According to DFT-r2SCAN, Ca3MgF8 (Pm-3m) (remark: doubtful: it includes the strain energy of another functional's geometry) has an E_mix (ref. CaF₂ and MgF₂, both Fm3̄m) of 33.07 meV atom⁻¹.
According to DFT-PBE, CaMg3F8 (Pm-3m) (remark: doubtful: it includes the strain energy of another functional's geometry) has an E_mix (ref. CaF₂ and MgF₂, both Fm3̄m) of 35.73 meV atom⁻¹.